GGA-PBEsol predicts that a neutral Hf vacancy in Hf2Ta3C5 (Immm) (30-atom cell, from the pure elements) has a defect formation energy of 6.6 eV.
r²SCAN gives a neutral O interstitial in PbFCl-type CaFBr (P4/nmm) (24-atom cell, from the pure elements) (remark: doubtful: it includes the strain energy of another functional's geometry) a defect formation energy of 0.8 eV.
r²SCAN gives a neutral C vacancy (next to 5 Ta and 1 V) in Ta2VC3 (I4/mmm) (30-atom cell, from the pure elements) a defect formation energy of 0.7 eV.
PBE+D3(BJ) predicts that a neutral Cu vacancy defect (VCu) (site 2 of 2) in LiCu3 (Fmmm) ((110) biaxial strain ε = -0.5%, 32-atom cell, Cu-rich limit) (remark: doubtful: it includes the strain energy of another functional's geometry) has a defect formation energy of 1.4 eV.
PET-OMat-S (machine-learned potential) predicts that a neutral Ti vacancy (15-fold site) in Ti5Sn3 (P63/mcm) (32-atom cell, Sn-rich) has a defect formation energy of 1.1 eV.
GGA-PBEsol predicts that neutral Nb on the Ti site (NbTi) in Ti2TaNbSi8 (Cm) (24-atom supercell, elemental reference states) has a defect formation energy of 0.6 eV.
GGA-PBE gives a neutral La vacancy defect (VLa) (7-fold site) in orthorhombic lanthanum dititanate (Cmc2_1) (44-atom supercell, elemental reference states) a defect formation energy of 12.5 eV.
LDA gives a neutral Sb-on-Al antisite in AlSb (F-43m) (32-atom cell, Sb-rich) (remark: doubtful: it includes the strain energy of another functional's geometry) a defect formation energy of 1.3 eV.
PBE+rVV10L gives a neutral Ge vacancy (next to 2 Ge and 2 Pb) in PbGe3 (P-4m2) (32-atom cell, Ge-rich) (remark: doubtful: it includes the strain energy of another functional's geometry) a defect formation energy of 0.7 eV.
PET-OMAD-S (machine-learned potential) gives a neutral Al-on-Pt antisite in PtCuAl4 (I422) (24-atom cell, from the pure elements) a defect formation energy of 2.4 eV.
GGA-PBEsol predicts that a neutral N vacancy defect (VN) (site 2 of 3) in ordered Sc0.8In0.2N (Immm) (30-atom supercell, elemental reference states) (remark: doubtful: it includes the strain energy of another functional's geometry) has a defect formation energy of 2.9 eV.
BLYP gives neutral Si on the Ge site (SiGe) (site 4 of 10) in ordered Ge0.625Si0.375 (Cm) (Ge-rich environment, 32 atoms per supercell) (remark: doubtful: it includes the strain energy of another functional's geometry) a defect formation energy of -0.2 eV.
GGA-PBEsol gives neutral Ti on the Sr site (TiSr) in antiferrodistortive strontium titanate (40-atom supercell, elemental reference states) a defect formation energy of 3.9 eV.
LDA predicts that a neutral Ge self-interstitial (Ge_i) in PbSiGe2 (R3m) (28-atom supercell, elemental reference states) (remark: doubtful: it includes the strain energy of another functional's geometry) has a defect formation energy of 1.5 eV.
PW91 predicts that neutral Ga on the In site (GaIn) in InGaO3 (R32) (40-atom supercell, elemental reference states) (remark: doubtful: it includes the strain energy of another functional's geometry) has a defect formation energy of -1.1 eV.
GGA-PBE gives a neutral P interstitial in Al3PAs2 (Cm) (36-atom cell, from the pure elements) a defect formation energy of 3.0 eV.
GGA-PBE gives a neutral Li-on-In antisite in LiInTe2 (P3m1) (36-atom cell, from the pure elements) a defect formation energy of 0.4 eV.
MACE-MPA-0 (machine-learned potential) predicts that a neutral Cd-on-Ga antisite in CdZnGa4O8 (F-43m) (28-atom cell, from the pure elements) has a defect formation energy of 3.5 eV.
PBE+D3(BJ) predicts that a neutral Al vacancy defect (VAl) (site 2 of 3) in InAl5Sb6 (C222) (24-atom supercell, elemental reference states) (remark: doubtful: it includes the strain energy of another functional's geometry) has a defect formation energy of 2.3 eV.
PET-OMat-S (machine-learned potential) predicts that a neutral Fe vacancy defect (VFe) in FeNi6Sb (P4/mmm) (32-atom supercell, elemental reference states) has a defect formation energy of 1.8 eV.
PBE+D4 gives a neutral Te-on-Ga antisite in a sheet of GaTe (36-atom cell, Te-rich) (remark: doubtful: it includes the strain energy of another functional's geometry) a defect formation energy of 1.9 eV.
PBE+D3(BJ) gives a neutral S vacancy in NbMoSSe3 (P3m1) (24-atom cell, from the pure elements) a defect formation energy of 3.1 eV.
GGA-PBE predicts that a neutral O vacancy defect (VO) (site 2 of 4) in ordered Sn0.75Ge0.25O2 (P2/m) (24-atom supercell, elemental reference states) has a defect formation energy of 3.9 eV.
GGA-PBE predicts that a neutral N vacancy defect (VN) in epsilon-dititanium nitride (P4_2/mnm) (Ti-rich environment, 24 atoms per supercell) has a defect formation energy of 0.3 eV.
LAK predicts that a neutral Si vacancy in Cr3Si (Pm-3n) (32-atom cell, Si-rich) (remark: doubtful: it includes the strain energy of another functional's geometry) has a defect formation energy of 3.9 eV.
PET-OMAD-S+D3(BJ) (machine-learned potential) predicts that neutral interstitial Li (Li_i) in ordered Sn0.5Ge0.5O2 (Cmmm) (24-atom supercell, elemental reference states) has a defect formation energy of -0.9 eV.
optB88-vdW predicts that neutral Mg on the Zn site (MgZn) (site 2 of 2) in Mg3CdZn2Se6 (P3m1) (36-atom supercell, elemental reference states) (remark: doubtful: it includes the strain energy of another functional's geometry) has a defect formation energy of -1.4 eV.
GGA-PBE gives a neutral Cu vacancy defect (VCu) in gamma-copper(I) iodide (F-43m) (Cu-rich environment, 32 atoms per supercell) a defect formation energy of -0.4 eV.
SevenNet-0 (machine-learned potential) predicts that a neutral S vacancy (next to 3 Cd and 1 Zn) in Cd2HgZn2S5 (R3m) (30-atom cell, from the pure elements) has a defect formation energy of 2.5 eV.
PBE+D3(BJ) gives a neutral Mo vacancy defect (VMo) (next to 3 S and 3 Se) in ordered MoS0.5Se1.5 (P3m1) (24-atom supercell, elemental reference states) a defect formation energy of 5.8 eV.
GGA-PBEsol gives a neutral Te vacancy (next to 1 Sn and 2 Zr) in a sheet of ZrSnTe4 (36-atom cell, from the pure elements) (remark: doubtful: it includes the strain energy of another functional's geometry) a defect formation energy of 0.6 eV.
optB88-vdW predicts that a neutral S interstitial in Pt3S2Se4 (C2/m) (27-atom cell, from the pure elements) (remark: doubtful: it includes the strain energy of another functional's geometry) has a defect formation energy of 3.5 eV.